Simulation summary

Formula	Case	Theory	Remark	Lower bound on log10 of the TiSi₂(001):HfO₂ uptake-rate ratio at 150 °C	Upper-bound log10 uptake-rate ratio TiSi₂(001)/HfO₂ at 150 °C
bare C54-TiSi₂(001) surface relative to amorphous HfO₂ (OH density 6.7 nm⁻²)	initial uptake of tetrakis(dimethylamido)hafnium after the inhibitor trimethoxy(propyl)silane (100 Pa; a layer with a one-molecule gap in each cell wherever it stays), precursor at 10 Pa	transition-state theory on r²SCAN+rVV10 (no better than guessing on published processes)	this method missed its lab check on sticking probabilities; first steps on ideal surfaces, not a film's selectivity; one patch of a glass that a learned potential made; the limits are for a further step that takes 1 s or no time; the slab has a lower form; this approach missed its lab check on selectivity; uptake on TiSi2(001) is rough	4.1	11.6